First-principles data

1. orthorhombic AlBa3P3 [#64]: r2SCAN+rVV10 largest principal value of the r2SCAN BTE lattice thermal conductivity tensor at 300 K 1.65 W m-1 K-1
2. monoclinic Hf5C4O [#12]: r2SCAN meta-GGA modulus of rigidity 184 GPa, Young's modulus E 440 GPa
3. (10-14) hexagonal Ho3N2Se surface [#194]: r2SCAN meta-GGA E_surf 1.33 J/m²
4. rhombohedral Pt4La3 [#148]: DFT (PBEsol) phonon-limited resistivity along the most conductive direction at 300 K 45.17 uOhm cm, resistivity anisotropy ρ_max/ρ_min 2.23, phonon-limited electrical resistivity at 77 K from the Ziman formula 15.76 uOhm cm, phonon-limited temperature coefficient of resistivity α (300 K) 0.341 % per K, Drude scattering time τ at 300 K 10.4 fs, ħω_p (PBEsol) 2.57 eV
5. LiMnFeO4 [Imma]: r2SCAN meta-GGA ρ_calc 4.31 g/cm^3, energy relative to competing phases 36 meV atom⁻¹, cohesive energy 4.95 eV per atom
6. tetragonal HgAg2O2 [#96]: HSEsol static εr 8.3
7. tetragonal Sn2TiO6 [#136]: r2SCANh, of the electrons alone, at long wavelengths birefringence 0.130, index of refraction (n) 2.140
8. MgIrO4 [Cmmm]: r2SCAN meta-GGA ρ_calc 7.18 g/cm^3, cohesive energy 4.83 eV per atom, electronic density of states at the Fermi level N(EF) 0.26 per eV per atom
9. monoclinic Bi5LaO9 [#8]: DD-r2SCANH with spin-orbit coupling difference between the lowest direct and fundamental band gaps (E_dir − Eg) in DD-r2SCANH 0.01 eV
10. tetragonal Ni2La3B2N3 [#139]: linear response in PBEsol total EPC strength 0.45
11. MgZnGa2 [Pnma], (211) surface: r2SCAN meta-GGA E_surf 0.67 J/m²
12. Ca3Ga3TaSi2O14 [P321]: HSE06 hybrid DFT computed Eg^dir 5.99 eV, ρ_calc 4.60 g/cm^3, energy relative to competing phases -6 meV atom⁻¹ [expt.: density = 4.63 g/cm³ (langasite type, single crystal, 298 K)]